First-principles data

SnGe₆Si₃ [Cm], arsenic replacing silicon (site 1 of 3), 1 of 9 replaced by GGA-PBE (remark: doubtful: it includes the strain energy of another functional's geometry) -> substitution energy 0.43 eV
SnGeS₃Se [P1], arsenic replacing sulfur (site 1 of 3), 1 of 18 replaced by LDA (remark: doubtful: it includes the strain energy of another functional's geometry) -> substitution energy 1.56 eV
TaNbN [P31m], As substituting for N (site 1 of 2), 1 in 9 by SCAN (remark: doubtful: it includes the strain energy of another functional's geometry) -> substitution energy 4.91 eV
ReMoO₆ [P4/nmm], vanadium replacing rhenium, 1 of 4 replaced by GGA-PBE (remark: doubtful) -> substitution energy -1.12 eV
Sn₃Ge₃N₈ [Pm], aluminum replacing tin (site 2 of 3), 1 of 6 replaced by PBE+D3(BJ) (remark: doubtful: it includes the strain energy of another functional's geometry) -> substitution energy -2.55 eV
HfTi₂N₃ [P2/m], carbon replacing nitrogen (site 4 of 4), 1 of 12 replaced by r2SCAN+rVV10 -> substitution energy 1.62 eV
HfTi₃O₈ [Cm], niobium replacing titanium (site 1 of 3), 1 of 9 replaced by r²SCAN -> substitution energy 1.43 eV
ZrSiC₂ [P3m1], hafnium replacing zirconium (site 1 of 2), 1 of 8 replaced by GGA-PBEsol -> substitution energy -0.21 eV